Simulation summary

According to PBEsol, ZrTi4N5 in R-3m (+1% uniaxial strain along [0001]) has a volume per atom of 9.8 Å^3/atom.